Simulation summary

1. WMoSe3Te [P3m1], neutral Te-on-Se antisite defect (site 3 of 3), 24-atom cell, from the pure elements: DFT-LDA (remark: doubtful: it includes the strain energy of another functional's geometry) E_form 0.62 eV
2. Sn2GeSiO8 [C2/m], neutral O vacancy (next to 1 Ge and 2 Sn), 36-atom cell, from the pure elements: r²SCAN (remark: doubtful: it includes the strain energy of another functional's geometry) E_form 3.96 eV
3. D03 Fe3Al, neutral Fe vacancy (next to 8 Fe), 32-atom cell, Al-rich: GGA-PBE E_form 1.63 eV
4. Mg3CTe [Pm-3m], neutral Te vacancy, 40-atom cell, from the pure elements: GGA-PBEsol E_form 3.06 eV
5. ordered CdS0.5Se0.5 [P3m1], neutral Cd vacancy (next to 3 S and 1 Se), 36-atom cell, from the pure elements: GGA-PBEsol E_form 3.61 eV
6. Ge5Si [R3], neutral Si vacancy (site 1 of 2), 24-atom cell, Ge-rich: GGA-PBE (remark: doubtful) E_form 2.24 eV
7. TiNiCu [I4mm], neutral Cu vacancy, 27-atom cell, from the pure elements: PET-OMat-S (machine-learned potential) E_form 1.37 eV
8. GeBi2Te4 [R3m], neutral Te vacancy (next to 3 Bi and 3 Ge), 28-atom cell, from the pure elements: DFT-LDA (remark: doubtful: it includes the strain energy of another functional's geometry) E_form 1.90 eV
9. Al3As2Sb [Imm2], neutral Sb vacancy, 30-atom cell, from the pure elements: PET-OMat-S (machine-learned potential) E_form 2.84 eV
10. Rh, neutral Rh self-interstitial, 27-atom cell, from the pure elements: GGA-PBEsol E_form 8.43 eV
11. Ga2AlSb3 [P3m1], neutral Ga self-interstitial, 24-atom cell, from the pure elements: PBE+D3 (remark: doubtful: it includes the strain energy of another functional's geometry) E_form 1.21 eV
12. ZnSb2O6 [P42/mnm], neutral Zn vacancy, 36-atom cell, from the pure elements: WC (remark: doubtful: it includes the strain energy of another functional's geometry) E_form 6.87 eV
13. ordered W0.5Mo0.5S2 [P-6m2], neutral W-on-Mo antisite defect, 24-atom cell, from the pure elements: PBE+rVV10L (remark: doubtful: it includes the strain energy of another functional's geometry) E_form 0.21 eV
14. Hf2CO [R-3m], neutral O vacancy, 28-atom cell, from the pure elements: SevenNet-0 (machine-learned potential) E_form 4.05 eV
15. MoS3 [Imma], neutral Mo-on-S antisite defect (3-fold site), 32-atom cell, Mo-rich: GGA-PBEsol E_form 0.99 eV
16. Mg2Zr3O8 [P6_3mc], neutral Zr-on-Mg antisite defect (4-fold site), 26-atom cell, from the pure elements: GGA-PBE E_form 0.96 eV
17. LuRu2Si2 [I4/mmm], neutral Ru-on-Lu antisite defect, 25-atom cell, from the pure elements: GGA-PBE E_form 4.02 eV
18. Ti2Pt2GeSi [R3m], neutral Ti-on-Pt antisite (next to 1 Ge, 3 Si and 4 Ti), 24-atom cell, from the pure elements: GGA-PBEsol E_form 4.82 eV
19. alpha-cristobalite SiO2, neutral O vacancy, 24-atom cell, O-rich: DFT-LDA E_form 5.56 eV
20. BiInO3 [R32], neutral Bi-on-In antisite, 30-atom cell, from the pure elements: AM05 (remark: doubtful: it includes the strain energy of another functional's geometry) E_form 0.92 eV
21. ordered Ge0.75Si0.25 [P3m1], neutral Ge-on-Si antisite defect, 36-atom cell, Ge-rich: GGA-PBEsol (remark: doubtful) E_form 0.11 eV
22. In2GaAlP4 [I-4], neutral In-on-Al antisite defect, 32-atom cell, from the pure elements: MACE-MPA-0+D3(BJ) (machine-learned potential) E_form 0.97 eV
23. InGa3P3As [P1], neutral In self-interstitial, 32-atom cell, from the pure elements: PET-MAD-S 1.6 (machine-learned potential) E_form 3.98 eV
24. ordered Zr0.25Ti0.75O2 [C222], neutral Ti self-interstitial, 36-atom cell, from the pure elements: SevenNet-l3i5 (machine-learned potential) E_form -0.61 eV